Simulation summary

| formula | system | theory | remark | I_IR per cell (E ⊥ surface) [km/mol] |
|---|---|---|---|---|
| H-terminated Si(100)-(2×1) (one H per dimer atom) | band of the antisymmetric C-H stretch of CH3 bonded to N (the higher in wavenumber of 2 such; 3 modes per cell) at the reacting site after the step Si-H* + HfCp(NMe2)3 → Si-Hf(C5H5)(NMe2)2* + HNMe2, cell area 1.2 nm² | rev-vdW-DF2 | not checked against measurements; the product may have lower forms | 4.3 |